We ran WC on La2Ru4ZnGe3 (P-4m2) and found that its calculated band gap is 0.00 eV.
When Cd5HgSe6 (P31m) is calculated with PBEsol, the calculated band gap is 0.27 eV.
When BrIS2Ta (#2) is calculated with r2SCAN+D3(BJ), the calculated band gap is 1.63 eV.
We ran LC-ωPBE on SiSn (#44) (at 2 gigapascals) and found that its calculated band gap is 4.33 eV.
We ran GW (G0W0@HSE06) on half-Heusler TiPtGe (F-43m) (at 3 GPa) and found that its calculated band gap is 1.48 eV.
When AcNa2S4Y (#10) is calculated with M06-SX, the calculated band gap is 3.68 eV.
When As2GaIn2Sb (#156) (uniaxially strained by -1.6% along [0001]) is calculated with HSE06, the calculated band gap is 0.00 eV.
When CGe2PbSi2 (#156) is calculated with HSE06, the calculated band gap is 0.00 eV.